With transition-state theory on HSE06-D3(BJ)//r²SCAN+rVV10, we obtain for trichloro(cyclopentadienyl)hafnium adsorbed on a full inhibitor layer of bis(dimethylamino)dimethylsilane (bound by SiMe2(NMe2)2 + H* → SiC4H12N* + C2H7N; 2.1 per nm²), less one molecule per cell, on a-SiO2 with an OH site density of 4.1 sites/nm² (cell footprint 1.45 nm², gas pressure set to 10 Pa) (remark: not checked against measurements; one patch of a glass that a learned potential made; the reference layer relaxed to a lower form; the slab has a lower form; with estimated vibrations) a log10 of the fractional coverage of physisorbed or chemisorbed intact molecules in equilibrium with the gas at 250 °C, not counting reactions of -6.6.
Calculations on HfCl4 adsorbed on a full inhibitor layer of pyridine (bound by pyridine → C5H4N* + ½ H2; 4.5 per nm²), less one molecule per cell, on bare TiN(100) (1.78 nm² cell, gas at 10 Pa) with transition-state theory on rev-vdW-DF2//r²SCAN+rVV10 (remark: not checked against measurements; with estimated vibrations) yield a log10 of the fractional coverage of physisorbed or chemisorbed intact molecules in equilibrium with the gas at 250 °C, not counting reactions of -7.4.
Calculations on H2 adsorbed on amorphous Si3N4 with 4.3 NH2 and 4.3 NH per nm², carrying the product of N-H* + RuCp2 → N-Ru(C5H5)* + CpH (cell footprint 1.16 nm², gas pressure set to 10 Pa) with transition-state theory on HSE06-D3(BJ)//r²SCAN+rVV10 (remark: not checked against measurements; one patch of a glass that a learned potential made; the reference surface relaxed to a lower form; the slab has a lower form) yield a log10 of the fractional coverage of physisorbed or chemisorbed intact molecules in equilibrium with the gas at 250 °C, not counting reactions of -8.0.
Calculations on Mo(CO)6 adsorbed on a full inhibitor layer of butanal (bound by butanal → C4H7O* + ½ H2; 4.0 per nm²) on clean (110) surface of tungsten (cell footprint 1.48 nm², gas pressure set to 10 Pa) with transition-state theory on rev-vdW-DF2//r²SCAN+rVV10 (remark: not checked against measurements; with estimated vibrations) yield a log10 of the fractional coverage of physisorbed or chemisorbed intact molecules in equilibrium with the gas at 250 °C, not counting reactions of -10.8.
With transition-state theory on optB88-vdW//r²SCAN+rVV10, we obtain for HfCl4 adsorbed on a full inhibitor layer of benzenethiol (bound by PhSH → C6H5* + S* + ½ H2; 1.9 per nm²), less one molecule per cell, on bare Ru(0001) (1.57 nm² cell, gas at 10 Pa) (remark: not checked against measurements; with estimated vibrations) a log10 of the fractional coverage of physisorbed or chemisorbed intact molecules in equilibrium with the gas at 250 °C, not counting reactions of 0.0.